Computed values

(100) germanium substrate, originally bare with buckled dimers in a p(2×2) pattern, that has taken up 12.5 × 10¹⁴ Br atoms cm⁻², recoil ejection of GeBr2 from the surface, T = 0 K, supercell area 1.28 nm², outward normal recoil of the whole GeBr2 species, with its Ge atom 1.57 Å deeper than the topmost atom and 2 Ge–Ge bonds to the surface / r2SCAN meta-GGA (remark: this method missed its lab check on differences between elements' cohesive energies) / energy to remove a neutral GeBr2 fragment to infinity without any relaxation: 2.14 eV